Calculations on Sr₂CaPd₂Pt₇ (space group R3̄m) with r2SCAN yield a permittivity at 633 nm (ε1) of -10 and a permittivity at 633 nm (ε2) of 22. With r2SCAN, we obtain for the 121Sb nuclear gamma resonance (NGR) spectrum of Mg₂CrSbO₆ (space group P2₁/m) an isomer shift against InSb (Sb) of 8.12 mm/s, a quadrupole coupling (Sb) of -6.89 mm/s, a field gradient Vzz (Sb) of 15.7 ×10²¹ V/m² and a field gradient's asymmetry (Sb) of 0.27.